Simulation summary

We ran HSE06 on triclinic La₄Bi₂O₉ (P1) and found that its magnetization M is 0.00 μ_B/atom. When calcium ferrite-type MgAl₂O₄ (Pnma) is calculated with r2SCAN0, the magnetization M is 0.00 μ_B/atom. When rhombohedral CuMg₂IrO₆ (R3) is calculated with r2SCAN, the magnetization M is 0.00 μ_B/atom. We ran r2SCAN on tetragonal NbMnPd₆ (P4/mmm) and found that its magnetization M is 0.00 μ_B/atom. We ran r2SCAN+U on Mn3TeO6 (R-3) and found that its magnetization M is 0.00 μ_B/atom. We ran HSE06+D3 on tetragonal BeSnP₂ (I-42d) and found that its magnetization M is 0.00 μ_B/atom. When monoclinic Na₃Mg₂SbS₆ (C2/m) is calculated with r2SCAN, the magnetization M is 0.00 μ_B/atom. We ran r2SCAN0 on Sr3Ga4O9 (Cmm2) and found that its magnetization M is 0.00 μ_B/atom. When cubic CsW₂O₆ (Fd-3m) is calculated with r2SCAN, the magnetization M is 0.11 μ_B/atom. When tetragonal Ag₂NiF₆ (P4₂/mnm) is calculated with r2SCAN, the magnetization M is 0.00 μ_B/atom. When Hf2SnC MAX phase (P63/mmc) is calculated with r2SCAN, the magnetization M is 0.00 μ_B/atom. We ran vdW-DF3-opt2 on Zr3Te2 (I4/mmm) and found that its magnetization M is 0.00 μ_B/atom. We ran r2SCAN+rVV10 on orthorhombic Ac₃Bi₂Te (Immm) and found that its magnetization M is 0.00 μ_B/atom. We ran r2SCAN on cubic Fe₁₁Si₅ (Pm-3m) (remark: the magnetic order is undecided) and found that its magnetization M is 0.99 μ_B/atom. We ran r2SCAN on β-Mg₂P₂O₇ (C2/m) and found that its magnetization M is 0.00 μ_B/atom. We ran r2SCAN+U on orthorhombic Sc₂TiO₅ (Cmcm) and found that its magnetization M is 0.00 μ_B/atom. When trigonal Bi₄GeS₇ (P-3m1) is calculated with HSE06+D3, the magnetization M is 0.00 μ_B/atom. When orthorhombic Zr₄Ga₂S (Pbam) is calculated with r2SCAN, the magnetization M is 0.00 μ_B/atom. We ran r2SCAN on orthorhombic Zr₄Co₂In₃Sn₂ (Pbam) and found that its magnetization M is 0.00 μ_B/atom. When tetragonal Tl₂CdSnTe₄ (I-42m) is calculated with r2SCAN+rVV10, the magnetization M is 0.00 μ_B/atom. When rhombohedral ZrSn(BO₃)₂ (R-3) is calculated with HSE06, the magnetization M is 0.00 μ_B/atom. When rhombohedral Sc₄CP₂ (R-3m) is calculated with r2SCAN, the magnetization M is 0.00 μ_B/atom. We ran r2SCAN on orthorhombic LaCo₂AsN (Cmcm) and found that its magnetization M is 0.00 μ_B/atom. We ran r2SCAN on tetragonal Sc₂Mg₂Hf (I4/mmm) and found that its magnetization M is 0.00 μ_B/atom.